{"formula": "monoclinic Ag2CdSnSSe3", "sg": "Cm", "case": "tellurium at the selenium position (site 2 of 2), sublattice concentration 1/12", "xc": "PET-OMat-S (machine-learned potential)", "ΔE_sub [eV]": 0.32}